Calculated properties

Formula & Symmetry & System & Theory & Calculated band gap Eg [eV] \\
\hline
(110) ZnAgPtSc surface & F-43m & film thickness 11.3 Å & LDA & 0.0 \\
MoTa2W6Nb3 & Immm & - & r²SCAN & 0.0 \\
Pd4Bi3 & I4/mmm & (101) surface, 10.4 Å film & HSE03 & 0.0 \\
(11-20) AlV2N surface & R-3m & film thickness 7.1 Å & HSE & 0.0 \\
Zr6CN2 & P-31m & (10-10) surface, 9.8 Å film & r²SCAN & 0.0 \\
(11-20) Ga2In3PSb4 surface & R3m & film thickness 8.8 Å & HSE & 1.3 \\
(110) GaNiCoHf surface & F-43m & film thickness 8.5 Å & PBEsol+DMFT & 0.0 \\
(100) Zn4Cu4Hf surface & I4/mmm & film thickness 16.8 Å & r2SCAN+rVV10+SOC & 0.0 \\
Sn4TeSe3 & Pm-3m & - & GGA-PBEsol & 0.0 \\
(100) Al6PAs5 surface & C2 & film thickness 6.0 Å & LDA & 0.4 \\
GaMg3 & R-3m & - & r²SCAN & 0.0 \\
KPdH & Cmcm & (100) surface, 5.4 Å film & HSE & 1.8 \\
IrY2Si2 & - & film, in (100) orientation,, film thickness ~13 Å, plane indexed on the ordered lattice, Sc replacing the outermost Y atoms & HSE & 0.0 \\
(001) tetragonal cesium pertechnetate surface & - & film thickness 10.4 Å & GGA-PBEsol & 3.7 \\
HfNb2N & P4/nmm & (100) surface, 6.5 Å film & r²SCAN & 0.0 \\
CaGe2P2 & R-3m & sheet, 2 layers & HSE & 0.0 \\